First-principles data

According to LAK, beta-tin(IV) nitride has a mean electron effective mass of 0.11 m_e.
At the PBEsol level, CsGaTe₂ (No. 15) shows a mean electron effective mass of 0.34 m_e.
At the LDA level, B₂NP (No. 25) shows a mean electron effective mass of 0.58 m_e.
According to vdW-DF2, W4S7Te (Cm) (-1.6% uniaxial strain along [100]) has a mean electron effective mass of 0.57 m_e.
According to r²SCAN, Al₆N₅P (No. 8) ((001) plane strained biaxially by -3%, remaining dimensions unchanged) has a mean electron effective mass of 0.30 m_e.
At the PBE level, ordered AlP₀.₇₅As₀.₂₅ (No. 38) (constrained to the Ga₄P₃As lattice) shows a mean electron effective mass of 0.31 m_e.
According to GLLB-SC, ordered Ga₀.₅Al₀.₅P₀.₅As₀.₅ (No. 156) has a mean electron effective mass of 0.34 m_e.
According to PBEsol, YScBN3 (Imm2) has a mean electron effective mass of 0.44 m_e.
According to PBE, YNbO4 (Cmmm) has a mean electron effective mass of 0.89 m_e.
At the r²SCAN level, Mg8SnSiGe2 (I4/mmm) shows a mean electron effective mass of 0.19 m_e.
At the PBEsol level, Ta₃SbO₁₀ (No. 25) shows a mean electron effective mass of 0.61 m_e.
According to PBEsol, ordered MgTe₀.₇₅S₀.₂₅ (No. 8) has a mean electron effective mass of 0.24 m_e.
At the LDA level, ordered PbZr₀.₅Ti₀.₅O₃ (No. 25) (remark: doubtful) shows a mean electron effective mass of 0.96 m_e.
According to optB88-vdW, Na₂CuCl₃ (No. 164) has a mean electron effective mass of 0.37 m_e.
According to vdW-DF, BVO₄ (No. 82) (remark: doubtful) has a mean electron effective mass of 2.89 m_e.
At the PBEsol level, chromous chloride (No. 34) (remark: doubtful) shows a mean electron effective mass of 1.85 m_e.
At the PBE level, potassium metasilicate (No. 15) (constrained to the K₂CO₃ lattice) shows a mean electron effective mass of 0.54 m_e.
According to r2SCAN+rVV10, Al₃B₅N₆P₂ (No. 156) has a mean electron effective mass of 0.07 m_e.
At the PBE level, Ge₂O₃ (No. 63) shows a mean electron effective mass of 0.83 m_e.
According to r²SCAN, SnC (P63mc) (+2% biaxial strain in the (0001) plane) has a mean electron effective mass of 0.08 m_e.
According to r²SCAN, LuAP (No. 161) has a mean electron effective mass of 0.40 m_e.
At the PBEsol level, LaGe₂TaO₆ (No. 12) shows a mean electron effective mass of 0.54 m_e.
According to PBEsol, MgBiSbSe₄ (No. 12) (+1% [100] uniaxial strain) (remark: doubtful: the differences between the cells may be largely numerical noise or rounding) has a mean electron effective mass of 0.27 m_e.
At the TPSS level, K₄ZnP₂ (No. 20) (+3% (001) biaxial strain) shows a mean electron effective mass of 0.26 m_e.
According to RPBE, a two-dimensional crystal of Ba₃ICl₅ (constrained to the Pb₃ICl₅ lattice) has a mean electron effective mass of 0.78 m_e.
At the PBE+D3(BJ) level, SnPtS4 (C2/m) (+1.5% biaxial strain in the (001) plane) shows a mean electron effective mass of 0.43 m_e.
According to LDA, ordered HfGe₀.₅Si₀.₅O₄ (No. 82) has a mean electron effective mass of 1.20 m_e.
At the LDA level, Mg2Zn3O5 (Imm2) (-0.5% biaxial strain in the (001) plane) shows a mean electron effective mass of 0.25 m_e.
According to LDA, Cd₂MnTe₃ (No. 8) (uniaxially strained by +3% along [010], zero transverse strain) has a mean electron effective mass of 0.12 m_e.
According to PBE+D3, BiSb₃Se₃Te₃ (No. 160) (-1.6% [100] uniaxial strain) (remark: doubtful: the gap is so narrow that the bands may be inverted) has a mean electron effective mass of 0.10 m_e.
According to r²SCAN, Na₃WN₃ (No. 9) has a mean electron effective mass of 0.79 m_e.
At the PBE level, GaPSe₄ (No. 82) (-3.6% (001) biaxial strain) shows a mean electron effective mass of 0.75 m_e.